DFT results

We ran vdW-DF-cx on a two-dimensional structure of ordered ZrS0.5Se1.5 (remark: doubtful) and found that its ionization potential is 5.9 eV.